Q: What does r2SCAN meta-GGA give for a Ga atom (bonded to 4 O; to 5 O without the defect; 2.42 Å from the defect) at an O vacancy (charge 0; the missing O was bonded to 2 Ga and 1 Zn; nearest metals Zn at 1.6 Å, Ga at 1.7 Å, Ga at 2.4 Å, Ga at 3.1 Å and Ga at 3.2 Å) in amorphous Ga-Zn oxide (Ga:Zn = 2:1) (remark: such values missed their lab check; a learned potential made the glass)?
A: The ⁷¹Ga QCC (C_Q) is 6.4 MHz and the asymmetry η_Q of the quadrupole coupling tensor is 0.78.

Task: estimate the LAK on r²SCAN geometries result for a Ga atom (bonded to 4 O; 3.34 Å from the defect) at an O vacancy holding one H (charge +1; as H on metal; the missing O was bonded to 1 In and 2 Ga; nearest metals Ga at 1.7 Å, Ga at 1.8 Å, In at 2.6 Å, Ga at 3.3 Å and In at 3.7 Å) in amorphous In-Ga oxide (In:Ga = 1:5) (remark: such values missed their lab check; a learned potential made the glass).
Answer: ⁷¹Ga QCC (C_Q) -15.3 MHz

Task: estimate the r2SCAN meta-GGA result for a Ga atom (bonded to 4 O; 3.16 Å from the defect) at an O vacancy (charge +2; the missing O was bonded to 1 In, 1 Ga and 1 Zn; nearest metals Zn at 2.2 Å, In at 2.4 Å, Ga at 2.7 Å, Ga at 3.2 Å and Ga at 3.8 Å) in amorphous In-Ga-Zn oxide (In:Ga:Zn = 1:4:1) (remark: such values missed their lab check; a learned potential made the glass).
Answer: ⁷¹Ga QCC (C_Q) 16.0 MHz and asymmetry η_Q of the quadrupole coupling tensor 0.15

Q: What does r2SCAN meta-GGA give for a Ga atom (bonded to 4 O; 2.50 Å from the defect) at interstitial H (charge +1; as a hydroxyl; nearest metals Ga at 2.5 Å, Ga at 2.5 Å, Ga at 2.7 Å, Ga at 2.9 Å and Ga at 3.1 Å) in Ga2O3 in the amorphous phase (remark: such values missed their lab check; a learned potential made the glass)?
A: The ⁷¹Ga QCC (C_Q) is 20.5 MHz and the asymmetry η_Q of the quadrupole coupling tensor is 0.89.